First-principles data

## Ti [P63/mmc], cleavage on the (11-20) plane, cut between atomic planes 1.47 Å apart
r2SCAN meta-GGA results
remark: not checked against measurements; in r2SCAN the structure is unstable, or nearly so, even before it's strained; r2SCAN probably overstates the clean faces' magnetism
theoretical cohesive strength for rigid-block separation: 20.9 GPa
opening δ at σ_max: 0.65 Å

## AlN [P63mc], cleavage on the (10-14) plane, wurtzite structure, cut between atomic planes 0.38 Å apart, with Al outermost on both sides
r2SCAN meta-GGA results
remark: not checked against measurements
theoretical cohesive strength for rigid-block separation: 53.1 GPa
opening δ at σ_max: 0.6 Å